Simulation summary

Formula & Method & Remark & Activation enthalpy ΔH‡ at 298 K for the singlet pathway from isolated reactants [kJ mol⁻¹] \\
\hline
protolytic elimination of CH$_4$ from Ga(CH$_3$)(OH)$_2$ + H$_2$O to form Ga(OH)$_3$ in the gas phase & PW6B95-D3(BJ)//ωB97X-D3(BJ) & the same calculation in ωB97M-V missed its lab check on activation energies & 72.2 \\